Computed values

When the Nb–vacancy complex (Nb_Hf–V_O) in m-HfO2 (charge 0, spin 1/2, on the O site with 4 Hf at a mean 2.20 Å, about C1 symmetry, nucleus: Nb with 6 O at 2.04 to 2.24 Å, part of the defect and with the most spin) is calculated with HSE06 (remark: not checked against measurements), the quadrupole coupling eQVzz/h of ⁹³Nb is -93.2 MHz and the field-gradient asymmetry η is 0.15.